First-principles data

Sc at the Σ19 (116)[1-10] symmetric tilt grain boundary in bcc Mo, areal solute density 1/0.61 nm⁻² by RPBE (remark: the same calculation in r2SCAN missed its lab check) => segregation energy from a substitutional site in bulk Mo (negative if bound) (most stable site) -1.27 eV